{"compound": "Ag3F2S", "space_group": "Immm", "method": "r2SCAN", "length of lattice vector a [Å]": 3.438, "lattice parameter b [Å]": 5.038, "c-axis length [Å]": 11.01, "crystallographic density D_x [g/cm³]": 6.856, "mean NN distance [Å]": 2.383}